Calculated properties

a-InGaZnO4 (6.9 OH/nm²), surface Ga atom (bonded to 3 O, and to Cl of the adsorbate; 1.2 Å below the adsorbate-free surface's top heavy atom) beside reacted SiHCl3 (split into Cl2HSi (on O) and Cl (on Ga)), surface concentration Γ = 0.86 nm⁻²; r2SCAN+rVV10 (remark: one small patch, and a learned potential made the glass; the surface is metastable, as it has a lower form; other products may be lower); shortest Ga–O bond 1.83 Å; max. Ga-O bond distance 1.91 Å; bond length between surface Ga and adsorbate Cl 2.17 Å
pristine β-Ga2O3(010), surface Ga atom (bonded to 3 O, and to O of the adsorbate; 0.1 Å below the adsorbate-free surface's top heavy atom) beside the adsorbed product of the step MoO2Cl2 → MoO2Cl* + Cl*, surface concentration Γ = 0.73 nm⁻²; r2SCAN+rVV10 (remark: the surface is metastable, as it has a lower form; the product may have lower forms); shortest Ga–O bond 1.76 Å; max. Ga-O bond distance 1.92 Å; bond length between surface Ga and adsorbate O 1.89 Å